Simulation summary

Formula  Space group  System  Method  Remark  Result
BaBrI  Pnma, orthorhombic  -  r2SCAN+rVV10  -  average frequency weighted by the Ba partial VDOS 78 cm⁻¹; average frequency weighted by the I partial VDOS 68 cm⁻¹; average frequency weighted by the Br partial VDOS 99 cm⁻¹
Bi2Te3  Fmm2, orthorhombic  -  HSE06 + SOC  -  undoped c-axis Seebeck coefficient at 300 K -255 uV/K; undoped c-axis Seebeck coefficient at 600 K -139 uV/K; undoped c-axis Seebeck coefficient at 900 K -95 uV/K
ordered Cd0.5Zn0.5Se  Cm, monoclinic  -  r2SCAN+rVV10  -  specific isochoric heat capacity cv at T = 298 K 0.284 J/g·K
half-Heusler NiSbY  -  -  HSE06 + SOC  -  Seebeck coefficient S of the undoped material at 300 K 156 uV/K; Seebeck coefficient S of the undoped material at 600 K 46 uV/K; Seebeck coefficient S of the undoped material at 900 K 14 uV/K
BaLa2MnS5  I4/mcm, tetragonal  -  DFT-HSE06  -  electronic dielectric constant 6.08; refraction index 2.47; birefringence δ 0.008; sub-bandgap reflectance 0.179; electronic contribution to the polarizability 33.4 Å³ per formula unit
B6Ba7NbO18  R-3, rhombohedral  -  DFT-r2SCAN  -  volume 14.9 Å³ per atom
Gd2HfO5  Cmcm, orthorhombic  300 K  DFT-r2SCAN  -  frequency at 50% cumulative lattice thermal conductivity 55 cm⁻¹; frequency at 90% cumulative lattice thermal conductivity 165 cm⁻¹
Cs4PbCl6  R-3c  holes  HSE06 + SOC  The holes are so heavy that they may hop rather than move in bands, which the calculation assumes  600 K Seebeck coefficient when doped to 1e+18 carriers per cubic centimeter 760 uV/K; 600 K Seebeck coefficient when doped to 1e+19 carriers per cubic centimeter 562 uV/K; 600 K Seebeck coefficient when doped to 1e+20 carriers per cubic centimeter 362 uV/K; 600 K Seebeck coefficient when doped to 1e+21 carriers per cubic centimeter 153 uV/K